Calculated properties

c-elemental silicon, substitutional nitrogen complexed with an oxygen interstitial defect, ground-state configuration in each charge state by DD-r2SCAN → V_rel (q = +1, EF = VBM) -15.1 Å³, relaxation volume at charge +1, Fermi level at the bottom of the conduction band -17.8 Å³, biaxial strain coefficient of the defect formation energy ((001) plane, tensile positive), lowest value over all orientations, charge state +1, Fermi energy at the valence-band edge 108 meV/%, maximum dE_f/dε over defect orientations for biaxial tensile strain in the (001) plane, q = +1, EF at the VBM 123 meV/%, strain sensitivity of the defect formation energy under [110] uniaxial tensile stress, signed minimum over orientations (q = +1, Fermi level at VBM) 9 meV/%, max. dE_f/dε over orientations (uniaxial stress ∥ [110], tensile ε > 0, q = +1, EF = E_VBM) 106 meV/%
Ti2N (P42/mnm), interstitial H, most stable site, H next to 4 Ti by r2SCAN (remark: rough, from a coarse k-mesh) → trace of the relaxation volume tensor 0.7 Å³
zinc-blende GaSb (F-43m), interstitial H, in its lowest form at each charge by r2SCAN (remark: not checked against measurements) → V_rel (q = +1, EF = VBM) 15.9 Å³, relaxation volume at charge +1, Fermi level at the bottom of the conduction band 38.5 Å³, change in formation energy per unit tensile biaxial strain in the (001) plane for charge state +1 with the Fermi level at the valence band maximum -61 meV/%, strain sensitivity of the defect formation energy under [110] uniaxial tensile stress, signed minimum over orientations (q = +1, Fermi level at VBM) -38 meV/%, max. dE_f/dε over orientations (uniaxial stress ∥ [110], tensile ε > 0, q = +1, EF = E_VBM) -21 meV/%
CuAu-I ordered In0.5Ga0.5As, substitutional silicon on the indium site complexed with a hydrogen interstitial defect, ordered alloy, lowest-energy configuration for each charge state by r2SCAN (remark: not checked against measurements) → relaxation volume in charge state 0 -11.8 Å³, rate of change of formation energy with (001) in-plane biaxial tensile strain at charge 0 44 meV/%, formation energy change per unit tensile strain under uniaxial stress along [100] (tetragonal axes), lowest value over orientations, q = 0 18 meV/%, maximum strain derivative of the defect formation energy over orientations, uniaxial tension along [100] of the tetragonal cell, charge state 0 26 meV/%
tetragonal titanium monoaluminide (TiAl) (#123), fluorine trapped by the titanium vacancy, F coordinated by 4 Ti, one Al displaced from its lattice site onto the Ti sublattice by r2SCAN (remark: run without spin, though r2SCAN would give the crystal moments; rough, from a coarse k-mesh) → trace of the relaxation volume tensor -2.2 Å³
wurtzite GaN (P63mc), Ge on N's site, in its lowest form at each charge by HSE06 (remark: not checked against measurements) → V_rel (q = +1, EF = VBM) 18.0 Å³, relaxation volume at charge +1, Fermi level at the bottom of the conduction band 24.1 Å³, change in formation energy per unit tensile biaxial strain in the (001) plane for charge state +1 with the Fermi level at the valence band maximum -268 meV/%, strain sensitivity of the charged-state formation energy at the VBM, q = +1, uniaxial tensile stress along [100], signed per unit tensile strain -91 meV/%
cubic nickel monoaluminide (NiAl) (#221), substitutional iridium on the nickel site by r2SCAN → defect relaxation volume (216-site supercell) 4.6 Å³, minimum interatomic distance between the defect atom and Al 2.53 angstrom, Bader charge of the Ir defect atom -3.52 e
monoclinic hafnium dioxide, substitutional silicon on the hafnium site complexed with a copper interstitial defect, ground-state configuration in each charge state by r2SCAN (remark: not checked against measurements) → V_rel (q = +3, EF = VBM) 1.6 Å³, relaxation volume at charge +3, Fermi level at the bottom of the conduction band 4.2 Å³, change in formation energy per unit tensile biaxial strain in the (001) plane for charge state +3 with the Fermi level at the valence band maximum 105 meV/%, strain sensitivity of the charged-state formation energy at the VBM, q = +3, uniaxial tensile stress along [100], signed per unit tensile strain 74 meV/%